With DFT (PBE), we obtain for PbPN3 (Amm2, #38) (in the MoPN3 lattice) a density of states within about 0.2 eV of the Fermi level of 0.028 states/eV per atom.